Calculated properties

compound; space group; system; functional; remark; ΔH_f [eV atom⁻¹]
Cr3Si-type Nb3Pt; -; -; rSCAN; doubtful: it includes the strain energy of another functional's geometry; -0.4
MgCdSeS; Pc; 2 + 2 superlattice; GGA-PBEsol; -; -0.9
HgAlGaS4; I-4; 1 + 1 superlattice; GGA-PBE; doubtful: it includes the strain energy of another functional's geometry; -0.7
Li2NaSi; I4/mmm; -; GGA-PBE; -; -0.1